| crystal | case | method | remark | result |
|---|---|---|---|---|
| attack of water on silicon (modeled by the SiH(SiH3)2-H cluster), aided by NH3(aq), with rupture of the Si–H bond | 3 further explicit waters, etchant at 1 mol/L, associative path | DLPNO-CCSD(T)/CBS//B3LYP-D4 plus ωB97M-V/SMD solvation | this method missed its lab check | ΔG‡(25 °C, largest rise from reactants or any earlier minimum) 106.5 kJ/mol; log₁₀(k_TST/s⁻¹) per bond (25 °C, [etchant] = 1 M) -5.9 |
| hydrolytic Si–O bond scission in water for the SiH2(OSiH3)–OSiH3 cluster model of hydrogen silsesquioxane (HSQ) | 3 further explicit waters, in pure water, associative path | r²SCAN-D4/SMD//B3LYP-D4 | this method missed its lab check | ΔG‡(25 °C, largest rise from reactants or any earlier minimum) 62.3 kJ/mol; per-bond log10 TST rate (rate in s⁻¹) in water alone at T = 25 °C 1.9 |
| the aqueous oxidation of the Ge-Si bond of Ge(OH)3-SiH3 (a cluster model of SiGe) by HO2⁻ | 3 further explicit waters, etchant at 1 mol/L, an alternative to the lowest path found, multistep oxidation | LC-ωPBE-D3(BJ)/SMD//B3LYP-D4 | this method missed its lab check; ωB97M-V's barriers for Ge and SiGe are far above those from measured etch rates | ΔG‡(25 °C, largest rise from reactants or any earlier minimum) 93.4 kJ/mol |
| cleavage of the Si–N bond of the silicon nitride cluster model Si(NH2)2(OH)-NHSiH3 by HCl in aqueous solution | 3 further explicit waters, etchant at 1 mol/L, its parts already together, an alternative to the lowest path found, associative path | PBE0-D3(BJ)/SMD//B3LYP-D4 | this method missed its lab check; ωB97M-V's Si-N barriers are far below those from measured etch rates | ΔG‡(25 °C, largest rise from reactants or any earlier minimum) 103.5 kJ/mol |
| acid hydrolysis reaction [B(OH)3–F]⁻(aq) + H3O⁺(aq) (B–F cleavage) | 3 further explicit waters, etchant at 1 mol/L, dissociative path | r²SCAN-D4/SMD//B3LYP-D4 | this method missed its lab check | ΔG‡(25 °C, largest rise from reactants or any earlier minimum) 37.5 kJ/mol; log₁₀(k_TST/s⁻¹) per bond (25 °C, [etchant] = 1 M) 6.2 |
| the aqueous cleavage of the Si-N bond of Si(NHSiH3)(NH2)2-NH2 (a cluster model of silicon nitride) by HF with H3O⁺ | 3 further explicit waters, etchant at 1 mol/L, its parts already together, an alternative to the lowest path found, associative path | LC-ωPBE-D3(BJ)/SMD//B3LYP-D4 | this method missed its lab check; ωB97M-V's Si-N barriers are far below those from measured etch rates | ΔG‡(25 °C, largest rise from reactants or any earlier minimum) 37.8 kJ/mol |
| aqueous cleavage of the Sn-O bond of Sn(OH)3-OZn(OH)(H2O)2 (a cluster model of an oxide of In, Ga, Zn or Sn, such as IGZO or ITO) by HCl | 3 further explicit waters, etchant at 1 mol/L, its parts already together, an alternative to the lowest path found, a path on which the metal first binds the new group | r²SCAN-D4/SMD//B3LYP-D4 | this method missed its lab check; the metal has fewer neighbors than in many solids, so may react far more easily than its film; the metal may hold too few waters; ωB97M-V's barriers on metals are below measured ones; forms with a further bridge, which can be much lower, were left out | ΔG‡(25 °C, largest rise from reactants or any earlier minimum) 61.3 kJ/mol |
| HF-induced rupture of the Zn–O bond of Zn(OH)(H2O)2–OIn(OH)2(H2O) in aqueous medium (cluster representing an oxide of In, Ga, Zn or Sn, like IGZO or ITO) | 3 further explicit waters, etchant at 1 mol/L, a path on which the metal first binds the new group | r²SCAN-D4/SMD//B3LYP-D4 | this method missed its lab check; the metal has fewer neighbors than in many solids, so may react far more easily than its film; the metal may hold too few waters; ωB97M-V's barriers on metals are below measured ones; forms with a further bridge, which can be much lower, were left out | ΔG‡(25 °C, largest rise from reactants or any earlier minimum) 34.6 kJ/mol; log₁₀(k_TST/s⁻¹) per bond (25 °C, [etchant] = 1 M) 6.7 |
| aqueous cleavage of the Si-O bond of Si(OSi(OH)3)(OH)2-OSi(OH)3 (a cluster model of SiO2) by H3PO4 | 3 further explicit waters, etchant at 1 mol/L, associative path | r²SCAN-D4/SMD//B3LYP-D4 | this method missed its lab check | ΔG‡(25 °C, largest rise from reactants or any earlier minimum) 57.7 kJ/mol; log₁₀(k_TST/s⁻¹) per bond (25 °C, [etchant] = 1 M) 2.7 |
| the aqueous cleavage of the Si-F bond of Si(OSiH3)3-F (a cluster model of fluorinated SiO2) by water | 3 further explicit waters, in pure water, associative path | PBE0-D3(BJ)/SMD//B3LYP-D4 | this method missed its lab check | ΔG‡(25 °C, largest rise from reactants or any earlier minimum) 65.5 kJ/mol; per-bond log10 TST rate (rate in s⁻¹) in water alone at T = 25 °C 1.3 |
| aqueous cleavage of the Si-O bond of Si(OPO(OH)2)(OSiH3)2-OSiH3 (a cluster model of SiO2) by water (helped by H3PO4) | 3 further explicit waters, etchant at 1 mol/L, associative path | r²SCAN-D4/SMD//B3LYP-D4 | this method missed its lab check | ΔG‡(25 °C, largest rise from reactants or any earlier minimum) 49.6 kJ/mol; log₁₀(k_TST/s⁻¹) per bond (25 °C, [etchant] = 1 M) 4.1 |
| aqueous cleavage of the Si-N bond of Si(NH2)3-N(SiH3)2 (a cluster model of silicon nitride) by water (helped by NH4⁺) | 3 further explicit waters, etchant at 1 mol/L, associative path | r²SCAN-D4/SMD//B3LYP-D4 | this method missed its lab check; probably overstates the barrier, as another protonated group would leave first; another path, with a much lower barrier, may be taken instead; ωB97M-V's Si-N barriers are far below those from measured etch rates | ΔG‡(25 °C, largest rise from reactants or any earlier minimum) 72.5 kJ/mol; log₁₀(k_TST/s⁻¹) per bond (25 °C, [etchant] = 1 M) 0.1 |
| the aqueous cleavage of the Si-C bond of Si(OH)3-CH3 (a cluster model of a low-k organosilicate) by HF | 3 further explicit waters, etchant at 1 mol/L, a second alternative to the lowest path found, dissociative path | PBE0-D3(BJ)/SMD//B3LYP-D4 | this method missed its lab check; rough, as a constrained structure stands in for a saddle | ΔG‡(25 °C, largest rise from reactants or any earlier minimum) 173.3 kJ/mol |
| water-induced Ge–Ge bond scission in the Ge(GeH3)2(OH)-GeH3 cluster model of germanium in aqueous solution | 3 further explicit waters, in pure water, direct path with no adduct | ωB97M-V/C-PCM//B3LYP-D4 | this method missed its lab check; rough, as its top isn't a saddle; ωB97M-V's barriers for Ge and SiGe are far above those from measured etch rates | ΔG‡(25 °C, largest rise from reactants or any earlier minimum) 156.5 kJ/mol; per-bond log10 TST rate (rate in s⁻¹) in water alone at T = 25 °C -14.6 |
| B–F cleavage of [BF3-F]⁻(aq) by OH⁻(aq) | 3 further explicit waters, etchant at 1 mol/L, direct path with no adduct | ωB97M-V/C-PCM//B3LYP-D4 | this method missed its lab check; continuum solvation is poor at so high a charge | ΔG‡(25 °C, largest rise from reactants or any earlier minimum) 198.0 kJ/mol; log₁₀(k_TST/s⁻¹) per bond (25 °C, [etchant] = 1 M) -21.9 |
| aqueous cleavage of the B-O bond of B(OH)2-OPO(OH)2 (a cluster model of borophosphosilicate glass) by HF with H3O⁺ | 3 further explicit waters, etchant at 1 mol/L, its parts already together, associative path | ωB97M-V/SMD//B3LYP-D4 | this method missed its lab check | ΔG‡(25 °C, largest rise from reactants or any earlier minimum) 31.6 kJ/mol; base-10 logarithm of the per-bond Eyring rate in s⁻¹ at 25 °C and a pre-associated etchant concentration of 1 mol L⁻¹ 7.3 |
| acidic Ga–As hydrolysis (cluster: Ga(OH)2(H2O)-AsH2, model for: GaAs, etchant: aq. H3O⁺) | 4 further explicit waters, etchant at 1 mol/L, hydrolysis | ωB97M-V/SMD//B3LYP-D4 | this method missed its lab check; the metal has fewer neighbors than in many solids, so may react far more easily than its film; the metal may hold too few waters; ωB97M-V's barriers on metals are below measured ones | ΔG‡(25 °C, largest rise from reactants or any earlier minimum) 78.2 kJ/mol; log₁₀(k_TST/s⁻¹) per bond (25 °C, [etchant] = 1 M) -0.9 |
| aqueous cleavage of the Si-Si bond of Si(OSiH3)2(SiH3)-SiH3 (a cluster model of silicon under its native oxide) by HF | 3 further explicit waters, etchant at 1 mol/L, associative path | LC-ωPBE-D3(BJ)/SMD//B3LYP-D4 | this method missed its lab check | ΔG‡(25 °C, largest rise from reactants or any earlier minimum) 91.1 kJ/mol; log₁₀(k_TST/s⁻¹) per bond (25 °C, [etchant] = 1 M) -3.2 |
| aqueous Si-O scission with NH2O⁻ as the etching species (Si(OSiH3)2F-OSiH3 cluster for SiO2) | 3 further explicit waters, etchant at 1 mol/L, an alternative to the lowest path found, associative path | ωB97M-V/C-PCM//B3LYP-D4 | this method missed its lab check | ΔG‡(25 °C, largest rise from reactants or any earlier minimum) 66.4 kJ/mol |
| the aqueous cleavage of the Si-O bond of Si(CH3)3-OSiH3 (a cluster model of a low-k organosilicate) by water (helped by acetic acid) | 3 further explicit waters, etchant at 1 mol/L, direct path with no adduct | ωB97M-V/SMD//B3LYP-D4 | this method missed its lab check | ΔG‡(25 °C, largest rise from reactants or any earlier minimum) 101.2 kJ/mol; log₁₀(k_TST/s⁻¹) per bond (25 °C, [etchant] = 1 M) -4.9; dilute-limit log k at 25 °C (k = second-order Eyring rate constant per bond in M⁻¹ s⁻¹) -4.9 |
| the aqueous cleavage of the Si-C bond of Si(OH)F2-CH2SiH3 (a cluster model of SiC or SiCO) by HF | 3 further explicit waters, etchant at 1 mol/L, an alternative to the lowest path found, associative path | ωB97M-V/SMD//B3LYP-D4 | this method missed its lab check | ΔG‡(25 °C, largest rise from reactants or any earlier minimum) 146.4 kJ/mol |
| aqueous cleavage of the Si-O bond of Si(CH3)3-OSi(OH)3 (a cluster model of a silylated oxide or low-k film) by water (helped by H2SO4) | 3 further explicit waters, etchant at 1 mol/L, its parts already together, direct path with no adduct | PBE0-D3(BJ)/SMD//B3LYP-D4 | this method missed its lab check | ΔG‡(25 °C, largest rise from reactants or any earlier minimum) 90.6 kJ/mol; base-10 logarithm of the per-bond Eyring rate in s⁻¹ at 25 °C and a pre-associated etchant concentration of 1 mol L⁻¹ -3.1 |
| water-induced splitting of the Si–N linkage of Si(NH2)(OH)2-NHSiH3 (a molecular model of silicon nitride) in aqueous media | 3 further explicit waters, in pure water, associative path | ωB97M-V/SMD//B3LYP-D4 | this method missed its lab check; ωB97M-V's Si-N barriers are far below those from measured etch rates | ΔG‡(25 °C, largest rise from reactants or any earlier minimum) 53.8 kJ/mol; per-bond log10 TST rate (rate in s⁻¹) in water alone at T = 25 °C 3.4 |
| Si–H bond oxidation in SiH2F-H by aqueous HO2⁻ | 3 further explicit waters, etchant at 1 mol/L, multistep oxidation | DLPNO-CCSD(T)/CBS//B3LYP-D4 plus ωB97M-V/SMD solvation | this method missed its lab check | ΔG‡(25 °C, largest rise from reactants or any earlier minimum) 53.9 kJ/mol; log₁₀(k_TST/s⁻¹) per bond (25 °C, [etchant] = 1 M) 3.4 |
| aqueous cleavage of the Si-F bond of SiF3-F by HO2⁻ (keeping its O-O bond) | 3 further explicit waters, etchant at 1 mol/L, an alternative to the lowest path found, associative path | PBE0-D3(BJ)/SMD//B3LYP-D4 | this method missed its lab check; rough, as a constrained structure stands in for a saddle | ΔG‡(25 °C, largest rise from reactants or any earlier minimum) 71.1 kJ/mol |
| the aqueous cleavage of the Sn-O bond of Sn(OH)3-OSi(OH)3 (a cluster model of a silicate of Sn) by HF | 3 further explicit waters, etchant at 1 mol/L, an alternative to the lowest path found, a path on which the metal first binds the new group | r²SCAN-D4/SMD//B3LYP-D4 | this method missed its lab check; the metal has fewer neighbors than in many solids, so may react far more easily than its film; the metal may hold too few waters; ωB97M-V's barriers on metals are below measured ones; forms with a further bridge, which can be much lower, were left out | ΔG‡(25 °C, largest rise from reactants or any earlier minimum) 48.1 kJ/mol |
| Si–C bond cleavage in Si(OH)3-CH2SiH3 (SiC or SiCO cluster model) via acid hydrolysis with H3O⁺ in water | 6 further explicit waters, etchant at 1 mol/L, direct path with no adduct | LC-ωPBE-D3(BJ)/SMD//B3LYP-D4 | this method missed its lab check; probably too high, as the hydronium must stay beside the bond | ΔG‡(25 °C, largest rise from reactants or any earlier minimum) 157.7 kJ/mol; log₁₀(k_TST/s⁻¹) per bond (25 °C, [etchant] = 1 M) -14.8 |
| the aqueous cleavage of the Si-O bond of Si(OSiH3)F2-OSiH3 (a cluster model of SiO2) by HF | 3 further explicit waters, etchant at 1 mol/L, associative path | ωB97M-V/C-PCM//B3LYP-D4 | this method missed its lab check | ΔG‡(25 °C, largest rise from reactants or any earlier minimum) 49.2 kJ/mol; log₁₀(k_TST/s⁻¹) per bond (25 °C, [etchant] = 1 M) 4.2 |
| aqueous oxidation of the Si-Si bond of Si(SiH3)(NH2)(OH)-SiH3 (a cluster model of silicon with nitrogen) by peracetic acid | 3 further explicit waters, etchant at 1 mol/L, multistep oxidation | r²SCAN-D4/SMD//B3LYP-D4 | this method missed its lab check | ΔG‡(25 °C, largest rise from reactants or any earlier minimum) 33.8 kJ/mol; log₁₀(k_TST/s⁻¹) per bond (25 °C, [etchant] = 1 M) 6.9 |
| H3O⁺-assisted cleavage of the Si–O bond by H3PO4 in water for the SiF3-OSi(OH)3 cluster model of SiO2 | 3 further explicit waters, etchant at 1 mol/L, its parts already together, a second alternative to the lowest path found, associative path | r²SCAN-D4/SMD//B3LYP-D4 | this method missed its lab check | ΔG‡(25 °C, largest rise from reactants or any earlier minimum) 54.3 kJ/mol |
| cleavage of the Si–N bond of the silicon nitride cluster model Si(NHSiH3)2(NH2)-NHSiH3 by H3PO4 in aqueous solution | 3 further explicit waters, etchant at 1 mol/L, associative path | PBE0-D3(BJ)/SMD//B3LYP-D4 | this method missed its lab check; ωB97M-V's Si-N barriers are far below those from measured etch rates | ΔG‡(25 °C, largest rise from reactants or any earlier minimum) 38.3 kJ/mol; log₁₀(k_TST/s⁻¹) per bond (25 °C, [etchant] = 1 M) 6.1 |
| aqueous cleavage of the Si-O bond of Si(CH2Cl)(OH)2-OSiH3 (a cluster model of a low-k film or a silane's monolayer) by HF with H3O⁺ | 3 further explicit waters, etchant at 1 mol/L, its parts already together, associative path | ωB97M-V/SMD//B3LYP-D4 | this method missed its lab check | ΔG‡(25 °C, largest rise from reactants or any earlier minimum) 68.3 kJ/mol; base-10 logarithm of the per-bond Eyring rate in s⁻¹ at 25 °C and a pre-associated etchant concentration of 1 mol L⁻¹ 0.8 |